DFT results

formula, space group, method, enthalpy of formation [eV/atom]
MgSb₂Sn₂, R3̄m, r2SCAN+rVV10, -0.13
CuO₅TaTi, P2₁/c, r2SCAN meta-GGA, -2.65